Simulation summary

| Formula | Space group | System | Method | Remark | Result |
|---|---|---|---|---|---|
| aluminium | No. 225 | randomly placed Ag atoms on Al sites, defect-to-lattice-site ratio 5.8:100 | r²SCAN on PBEsol geometries | - | N(EF) 0.34 states/(eV atom) |
| Cu substituting for one Ti atom in the first layer of the Ti(0001) surface | - | - | BEEF-vdW on rescaled rev-vdW-DF2 geometries | the same calculation in rev-vdW-DF2 missed its lab check on pure metals; magnetic, but relaxed without spin | energy to replace one titanium atom with copper using the elemental solids as reservoirs -0.48 eV; solute segregation energy (zero at the corresponding site 4.5 Å deep, negative where this site is more stable) -0.56 eV |
| oxygen vacancy in amorphous mixed Sn–Zn oxide, metal ratio Sn:Zn = 1:2 | - | site average | HISS | a learned potential made the glass; leaves out levels buried in the valence band, so may be too shallow; some of its traps are shallow in r2SCAN, and may ionise in a larger cell | occupied defect-state KS energy minus CBM energy, charge 0 -1.89 eV |
| hafnium zirconate | No. 7 | La on the Hf site paired with Si on the Hf site (La_{Hf}–Si_{Hf}), polar orthorhombic phase, Hf and Zr in alternate (001) planes, charge 0, spin 1/2, about C1 symmetry, nucleus: O with 1 Si at 1.69 Å, 1 Zr at 2.26 Å and 1 La at 2.61 Å, 2.09 Å from the atom with the most spin | HSE06 | a lower, rearranged state exists | p contribution to the site's PAW-sphere spin magnetisation 0.263 electrons |
| [PtCl(OH)3]²⁻ dissolved in water | - | S = 0 state in square-planar geometry | B3LYP-D4/C-PCM with no outer waters | - | oxygen–hydrogen bond length for the most positive hydrogen 0.969 Å; vibrational zero-point energy 103.3 kJ/mol; platinum coordination number (CN) 4 |
| ZrO2 (amorphous) | - | reaction Zr-O + CH3OH → Zr-OCH3 + H-O of one molecule with one Zr-O bond, for one representative 2.13 Å Zr–O bond, attacked Zr coordinated by 6 O, leaving O by 3 Zr, at 110° and 143° to the breaking bond | r²SCAN+rVV10 | this method missed its lab check on reaction energies; a learned potential made the glass; other bonds change too; the search is unsure in glasses with a metal; the molecule splits at another bond first; the attacked bond doesn't fully break | product-state energy with the free molecule plus empty glass as the zero of energy (negative = more stable) 2.08 eV |
| BN | F-43m | C on N's site next to C on N's site, charge 0, atom: N with 4 B at 1.57 to 1.60 Å, 2.6 Å from the defect | r²SCAN ΔSCF | such values missed their lab check | binding-energy shift of the N 1s photoemission peak from its position in the defect-free material 0.03 eV; initial-state N 1s binding-energy shift with respect to the pristine crystal 0.30 eV; ΔEB(N 1s) due to final-state effects (vs. the pristine host) -0.27 eV |
| tetragonal germanium(IV) oxide | - | Zn on the Ge site (Zn_{Ge}), charge 0, spin 1, about Cs symmetry, nucleus: O with 2 Ge at 1.82 to 1.87 Å and 1 Zn at 1.94 Å, 2.52 Å from the atom with the most spin | HSE06 | - | ¹⁷O isotropic hyperfine coupling constant -15.1 MHz; anisotropic part b of the ¹⁷O hyperfine interaction (A∥ = a_iso + 2b) -11.9 MHz; quadrupolar coupling constant χ of oxygen-17 8.60 MHz; asymmetry parameter η 0.17; site spin magnetisation (Voronoi-cell integration) 0.144 electrons; local s-channel spin population (PAW-sphere projection) 0.005 electrons |
| clean monoclinic HfO2(001) slab | - | surface Hf atom (bonded to 5 O, and to 3 F of the adsorbate; 1.1 Å below the adsorbate-free surface's top heavy atom) beside intact adsorbed WF6, θ = 0.95 nm⁻² | PBEsol ΔSCF on r²SCAN+rVV10 geometries | its lab check passed, but had no case like this; the surface is metastable, as it has a lower form; its calibration, in a metal, may not carry over; at best metastable, as a reacted form is lower; a bond of the surface opens; less sure for a transition metal in a compound | Hf 4f7/2 BE (vs. E_vac of the adsorbate-free surface, one-point calibration to experiment) 22.32 eV |
| iridium monosilicide | No. 62 | MnP structure with b < a < c, under uniaxial tensile stress in the [001] direction | r2SCAN | - | true stress σ at a tensile strain of 15% 25.9 GPa; true stress σ at a tensile strain of 17.5% 26.8 GPa; true stress σ at a tensile strain of 18.8% 26.6 GPa; true stress σ at a tensile strain of 20% 24.3 GPa |
| silicon substituted for carbon near the interface of SiO2 with the (1-100) face of 4H-SiC | - | 5.6 Å past interface 1 into 4H-SiC, position bonded to 4 silicon atoms | r2SCAN | one site in one model; one charge is only metastable; the same calculation in HSE06 missed its lab check | +2/+1 trap level above the valence band edge of 4H-SiC -0.14 eV |
| the gas-phase protolysis Pt(CH3)3Cp + HCOOH → Pt(HCOO)(CH3)3 + CpH | - | - | r²SCAN-D4//ωB97X-D3(BJ) | the same calculation in ωB97M-V missed its lab check on activation energies; the saddle lies below the separated products; part of the path wasn't followed, so the barrier may be higher | ΔH‡(298 K) relative to separated reactants on the singlet surface 33.2 kJ/mol |